Within r2SCAN with HSE06 band edges, interstitial Pt in cubic Y2O3 (Ia-3) (remark: a further charge may be stable; a lower state may be missing) is found to have a highest thermodynamically stable charge state of 4 e. Within ωB97M-V//ωB97X-D3(BJ), the gas-phase dissociative ionization e⁻ + TiCl3(NHtBu) → TiCl2(NHtBu) + Cl⁺ + 2 e⁻ (remark: not checked against measurements) is found to have a thermochemical onset at 0 K of 16.90 eV. the reaction CHNH* → CNH* + H* on Ni/Si-terminated NiSi(111) was studied in r2SCAN+rVV10//rev-vdW-DF2 (remark: not checked against measurements), where its reaction energy for separately adsorbed reactants and products equals 0.35 eV. the gas-phase reaction LaCp2(OH) → LaCp2 + OH was studied in a collision-limit estimate on PBE0-D3(BJ) (remark: not checked against measurements), where its log10 k_∞ (s⁻¹), upper bound, 200 °C equals -38.9, its log10 k_∞ (s⁻¹), upper bound, 300 °C equals -29.3 and its log10 k_∞ (s⁻¹), upper bound, 400 °C equals -22.5. substitutional Sn at a top-layer Al site of the Al/Co-terminated CoAl(110) surface was studied in rev-vdW-DF2 (remark: run without spin, though it may be magnetic), where its height h of Sn above the top atoms of the bare surface equals 0.45 Å, its shift of Sn from its lattice site equals 0.45 Å, its r(Sn–nearest Co) equals 2.56 Å, its r(Sn–nearest Al) equals 2.90 Å, its atoms-in-molecules (AIM) charge of tin equals 0.14 e and its max. host atom displacement equals 0.04 Å. An ordered monolayer of the thiol C6HF5S (R-SH → RS* + ½ H2, R = pentafluorophenyl) on clean gold (111) surface (coverage 2.75 molecules nm⁻², 1 per surface cell) was studied in r2SCAN+rVV10 on rev-vdW-DF2 geometries (remark: this kind of calculation missed its lab check; without the metal adatoms that real thiolates bind; such changes were mostly too negative; without the herringbone reconstruction), where its ΔΦ equals 0.15 eV. Within r2SCAN ΔSCF on r2SCAN+rVV10 geometries, a C atom (in C5CrO5; bonded to O and Cr) of reacted Cr(CO)6 (split into C5CrO5 (on Cu) and CO (on Cu)) on bare Cu(111) surface (areal coverage of 1.14 per square nanometer) (remark: its lab check passed, but had no case like this; other products may be lower; a charge-transfer final state, so the main line may lie higher) is found to have a BE(C 1s) relative to the Fermi edge with single-line experimental calibration of 286.09 eV. the gas-phase reaction NiCl2(PH3) → NiCl2 + PH3 was studied in PBE0-D3(BJ) (remark: a ground state's spin is unsure), where its reactant Ni-P distance to the leaving group equals 2.315 Å, its total WMBO to the leaving ligand equals 0.44, its relaxed stretching force constant of the bond being broken equals 87 N/m, its QTAIM charge of the leaving ligand in the reactant equals 0.24 e and its electronic dissociation energy to unrelaxed fragments equals 110 kJ mol⁻¹. Within r2SCAN, substitutional Si on Co sites at the CoSi(001)/TiN(111) interface (B20 CoSi, Ti-terminated TiN) (substituting for Co 1.1 Å from the interface plane, one antisite atom per 1.15 nm², matched at 6:15 surface cells, rotated by 0°, TiN strained by 1.5% and -2.4%) (remark: not checked against measurements; an idealized interface, with no sites tried inside the TiN; the host has moments that may be an artifact; the interface was relaxed in a higher electronic state; the antisite atom relaxes over 1 Å off that site) is found to have a segregation energy E_seg (zero: solute substituting in bulk CoSi, negative: bound) of -1.87 eV. Within RPBE//rev-vdW-DF2, C2H5* → CH3* + CH2* on Al-terminated Al3Ta(110) is found to have an activation energy from the adsorbed reactant of 2.10 eV. Within HSE06-D3(BJ)//r2SCAN+rVV10, the etch step (*Si)3Si• + CH3Cl(g) → (*Si)3SiCl + CH3(g) (the dangling bond taking Cl from CH3Cl) on Si(111), with one F on each top Si atom (1.15 nm² cell) (remark: not checked against measurements) is found to have an energy of adsorption before the reaction step (negative if bound) of -0.35 eV, a reaction energy from the separated reactants to the separated products of -0.40 eV, a reaction energy from the separated reactants to the adsorbed products, before desorption of -0.51 eV and a product desorption energy of 0.11 eV. adsorbed N atoms on the Ru/Si-terminated RuSi(110) facet, CsCl prototype (periodic surface cell of 0.97 square nanometres) was studied in optB88-vdW//rev-vdW-DF2 (remark: not checked against measurements; lies above a mixture of thinner and denser layers in rev-vdW-DF2), where its average formation energy per adsorbate at a coverage of 4.1 nm⁻², relative to gas-phase N2 equals -0.05 eV.